crystal; case; functional; remark; result
a-InGaZnO4 (low density, 5.24 g/cc); Ga atom (bonded to 4 O at 1.81 to 1.90 Å), sample 1, generated by quenching, no defect introduced; HSE06 on r²SCAN geometries; "such values missed their lab check; a learned potential made the glass"; ⁷¹Ga quadrupolar coupling constant C_Q 30.1 MHz
amorphous In-Ga-Zn oxide (In:Ga:Zn = 1:1:4); "Ga atom (bonded to 5 O; 3.72 Å from the defect) at an O vacancy (charge +2; the missing O was bonded to 1 In and 3 Zn; nearest metals Zn at 2.0 Å, Zn at 2.3 Å, In at 2.4 Å, Zn at 2.6 Å and Zn at 3.3 Å)"; r²SCAN; "such values missed their lab check; a learned potential made the glass"; "⁷¹Ga quadrupolar coupling constant C_Q -12.9 MHz; quadrupolar asymmetry 0.72"